{"formula": "CaZnAgIn", "sg": "F-43m", "xc": "MS1", "density of states within about 0.2 eV of the Fermi level [states/eV per atom]": 0.315, "mean Fermi velocity [10⁵ m/s]": 9.454}
{"formula": "TiFeIrIn", "sg": "F-43m", "xc": "LDA", "density of states within about 0.2 eV of the Fermi level [states/eV per atom]": 0.309, "mean Fermi velocity [10⁵ m/s]": 2.106}
{"formula": "alpha-TiPt", "case": "+2% biaxial strain in the (001) plane, other dimensions held", "xc": "HSE06", "density of states within about 0.2 eV of the Fermi level [states/eV per atom]": 0.694, "mean Fermi velocity [10⁵ m/s]": 4.094, "energy relative to the unstrained cell [meV/atom]": 18.81, "mean in-plane stress, positive in tension [GPa]": 9.249}
{"formula": "YTaGa", "sg": "P4/nmm", "case": "on the lattice of ScTaGa", "xc": "TM", "density of states within about 0.2 eV of the Fermi level [states/eV per atom]": 0.820}
{"formula": "Zr3Ti3Sn2Si", "sg": "P-62m", "xc": "LDA", "density of states within about 0.2 eV of the Fermi level [states/eV per atom]": 0.532}
{"formula": "SrAgSn", "sg": "P6_3/mmc", "case": "on the lattice of BaAgSn", "xc": "r2SCAN+SOC", "density of states within about 0.2 eV of the Fermi level [states/eV per atom]": 0.863}
{"formula": "PtAu2", "sg": "P-3m1", "xc": "GGA-PBEsol", "density of states within about 0.2 eV of the Fermi level [states/eV per atom]": 0.403, "mean Fermi velocity [10⁵ m/s]": 8.185, "Drude plasma energy (mean over directions) [eV]": 6.920, "Drude plasma energy (in the basal plane) [eV]": 7.069, "Drude plasma energy (along c) [eV]": 6.611, "resistivity times mean free path, ρλ (mean over directions) [10⁻¹⁶ Ω m²]": 8.977}
{"formula": "ZnRh2Ga", "sg": "Fm-3m", "xc": "HSE06", "density of states within about 0.2 eV of the Fermi level [states/eV per atom]": 0.219, "mean Fermi velocity [10⁵ m/s]": 9.809}